{"compound": "Ru(dmbd)(CO)3 adsorbed on Ru(10-15) precovered with 11.8 H per nm²", "system": "1.69 nm² cell, dmbd: 2,3-dimethylbutadiene", "method": "RPBE//rev-vdW-DF2", "remark": "the same calculation in rev-vdW-DF2 missed its lab check on clean surfaces; an adsorbed state may be short-lived; it may split as it lands", "E_ads (negative if bound) [eV]": 0.52, "adsorption energy difference from the bare surface (positive if weaker) [eV]": 2.41}
{"compound": "Al(C₂H₅)₃ on Al/Ni-terminated NiAl(110) at an EtCp precoverage of 3.0 per nm²", "system": "A = 1.64 nm²", "method": "r²SCAN+rVV10//rev-vdW-DF2", "remark": "the same calculation in rev-vdW-DF2 missed its lab check on clean surfaces; it may split as it lands", "E_ads (negative if bound) [eV]": -1.13}
{"compound": "CH₂CCH₂ adsorbate on Al/Cu-terminated η2-CuAl(001) slab (axes b < c < a)", "method": "RPBE//rev-vdW-DF2", "remark": "the same calculation in rev-vdW-DF2 missed its lab check", "E_ads (negative if bound) [eV]": -1.61, "E_f (vs. CH₄(g), H₂(g)) [eV]": 3.24}
{"compound": "CO₂ on the (211) surface of rhodium precovered with 9.4 CO species per nm²", "system": "A = 1.07 nm²", "method": "RPBE//rev-vdW-DF2", "remark": "the same calculation in rev-vdW-DF2 missed its lab check on clean surfaces", "E_ads (negative if bound) [eV]": 0.21}
{"compound": "Zr(NMe2)4 adsorbed on bare wurtzite ZnO(10-10)", "system": "undissociated, 0.54 molecules/nm²", "method": "rev-vdW-DF2//r²SCAN+rVV10", "remark": "not checked against measurements", "adsorption energy E_ads (negative = exothermic) [eV]": -3.49}
{"compound": "Al(C₂H₅)₃(ads) on θ-CuAl₂(001) (Al-term., 6.2 I/nm² preadsorbed)", "system": "A = 1.46 nm²", "method": "RPBE//rev-vdW-DF2", "remark": "the same calculation in rev-vdW-DF2 missed its lab check on clean surfaces", "E_ads (negative if bound) [eV]": 0.27}
{"compound": "MoO₂Cl₂ on fluorinated MgO(111) exposing 13.1 bridging F per 100 Å²", "system": "undissociated, 1.09 molecules/nm²", "method": "HSE06-D3//r²SCAN+rVV10", "remark": "not checked against measurements", "adsorption energy E_ads (negative = exothermic) [eV]": -0.62}
{"compound": "MoOBr on Si-terminated Mo₅Si₃(110)", "method": "optB88-vdW//rev-vdW-DF2", "remark": "the same calculation in rev-vdW-DF2 missed its lab check", "E_ads (negative if bound) [eV]": -5.01, "formation energy referenced to solid Mo and gas-phase HBr, H₂O and H₂ [eV]": -1.90}
{"compound": "SiHCl3 adsorbed on Si-terminated Mo3Si(110) precovered with 3.0 CO per nm²", "system": "1.35 nm² cell", "method": "r²SCAN+rVV10//rev-vdW-DF2", "remark": "the same calculation in rev-vdW-DF2 missed its lab check on clean surfaces", "E_ads (negative if bound) [eV]": -0.59, "adsorption energy difference from the bare surface (positive if weaker) [eV]": -0.07}
{"compound": "CH₃ on O/Mo(110) at an O precoverage of 8.0 atoms/nm²", "system": "A = 1.12 nm²", "method": "rev-vdW-DF2", "remark": "this method missed its lab check on clean surfaces", "E_ads (negative if bound) [eV]": -2.28, "adsorption energy difference from the bare surface (positive if weaker) [eV]": 0.40}
{"compound": "Si(OEt)4 adsorbed on bare Ti(0001)", "system": "undissociated, 0.84 molecules/nm²", "method": "r²SCAN+rVV10", "remark": "this method missed its lab check; the slab's magnetism is unchecked; the slab's magnetism is probably much exaggerated; at best metastable, as a reacted form is lower in r2SCAN+rVV10", "adsorption energy E_ads (negative = exothermic) [eV]": -2.27}
{"compound": "SiH₃Cl on the Si-precovered (14.5 atoms nm⁻²), Si-terminated tetragonal WSi₂(112) surface", "system": "A = 1.24 nm²", "method": "r²SCAN+rVV10//rev-vdW-DF2", "remark": "the same calculation in rev-vdW-DF2 missed its lab check on clean surfaces; the surface itself rearranges; the layer rearranges into a lower form than its reference; an adsorbed state may be short-lived; the search may have missed a lower arrangement of the layer", "E_ads (negative if bound) [eV]": -0.60, "adsorption energy difference from the bare surface (positive if weaker) [eV]": -0.25}
{"compound": "hexafluorobutadiene adsorbed on Ge(100)-(2×1), with one OH and one H on each dimer, and every OH on the same side of the row", "system": "coverage 0.78 per nm², intact", "method": "ωB97M-V//r²SCAN+rVV10", "remark": "not checked against measurements; at best metastable, as a reacted form is lower in r2SCAN+rVV10", "adsorption energy E_ads (negative = exothermic) [eV]": -0.43}
{"compound": "SiHCl₃(ads) on TaSi₂(101̄2) with Si termination and a precoverage of 11.8 Si/nm²", "system": "A = 1.53 nm²", "method": "optB88-vdW//rev-vdW-DF2", "remark": "the same calculation in rev-vdW-DF2 missed its lab check on clean surfaces", "E_ads (negative if bound) [eV]": -0.61}
{"compound": "SiH3CH3 adsorbed on Si-terminated tetragonal MoSi2(112) precovered with 9.7 CO per nm²", "system": "1.24 nm² cell", "method": "r²SCAN+rVV10//rev-vdW-DF2", "remark": "the same calculation in rev-vdW-DF2 missed its lab check on clean surfaces; the surface itself rearranges; the layer rearranges into a lower form than its reference; an adsorbed state may be short-lived; the layer has a lower arrangement that the search missed; may include a further rebuilding of the surface", "E_ads (negative if bound) [eV]": -0.54, "adsorption energy difference from the bare surface (positive if weaker) [eV]": -0.22}
{"compound": "H₂O adsorbed on the Ir(211) surface with 1.6 preadsorbed EtCp ligands per nm²", "system": "A = 1.82 nm²", "method": "RPBE//rev-vdW-DF2", "remark": "the same calculation in rev-vdW-DF2 missed its lab check on clean surfaces", "E_ads (negative if bound) [eV]": -0.16}
{"compound": "SiMe3(NMe2) adsorbed on fluorinated monoclinic ZrO2(001), with 7.5 bridging F per nm²", "system": "undissociated, 0.93 molecules/nm²", "method": "RPBE-D3//r²SCAN+rVV10", "remark": "not checked against measurements", "adsorption energy E_ads (negative = exothermic) [eV]": -1.04}
{"compound": "CH3 adsorbed on Al-terminated RuAl(100) precovered with 1.9 dmbd per nm²", "system": "1.61 nm² cell, dmbd: 2,3-dimethylbutadiene", "method": "r²SCAN+rVV10//rev-vdW-DF2", "remark": "the same calculation in rev-vdW-DF2 missed its lab check on clean surfaces", "E_ads (negative if bound) [eV]": -2.10}
{"compound": "Ta(NMe2)5 adsorbed on bare hexagonal La2O3(0001)", "system": "undissociated, 0.83 molecules/nm²", "method": "r²SCAN+rVV10", "remark": "not checked against measurements", "adsorption energy E_ads (negative = exothermic) [eV]": -1.39}
{"compound": "CH₃CHCH₂ on the Si-terminated PtSi(011) surface (axes b < a < c) with a precoverage of 12.7 Pt per nm²", "system": "A = 1.58 nm²", "method": "optB88-vdW//rev-vdW-DF2", "remark": "the same calculation in rev-vdW-DF2 missed its lab check on clean surfaces; the surface itself rearranges; the layer rearranges into a lower form than its reference; the layer has a lower arrangement that the search missed; the layer is metastable", "E_ads (negative if bound) [eV]": -1.26}
{"compound": "Ru(EtCp)2 adsorbed on bare In0.5Ga0.5As(110)", "system": "undissociated, 0.51 molecules/nm²", "method": "HSE06-D3//r²SCAN+rVV10", "remark": "the same calculation in r2SCAN+rVV10 missed its lab check; the alloy is an ordered stand-in", "adsorption energy E_ads (negative = exothermic) [eV]": -1.22}
{"compound": "Si2Cl6 adsorbed on GaN(0001), with OH on three in four of the top Ga atoms and H2O on the rest", "system": "coverage 0.95 per nm², intact", "method": "HSE06-D3//r²SCAN+rVV10", "remark": "not checked against measurements; partly dissociated, with a bond stretched by over 18%; the slab has an unscreened polarization field; the surface is metastable, as it has a lower form; at best metastable, as a reacted form is lower in r2SCAN+rVV10; a bond of the surface opens", "adsorption energy E_ads (negative = exothermic) [eV]": -1.15}
{"compound": "SiHCl₃ on CoSi(100) with mixed Co/Si termination and an iPr-amd precoverage of 1.3 per nm²", "system": "1.56 nm² cell, iPr-amd: N,N'-diisopropylacetamidinate", "method": "RPBE//rev-vdW-DF2", "remark": "the same calculation in rev-vdW-DF2 missed its lab check on clean surfaces", "E_ads (negative if bound) [eV]": 1.02}
{"compound": "SiH₂Cl₂ on nickel-terminated δ-Ni₂Si(100) (axes b < a < c) with a pre-existing silicon coverage of 13.4 atoms per nm²", "system": "A = 1.05 nm²", "method": "optB88-vdW//rev-vdW-DF2", "remark": "the same calculation in rev-vdW-DF2 missed its lab check on clean surfaces", "E_ads (negative if bound) [eV]": -0.51}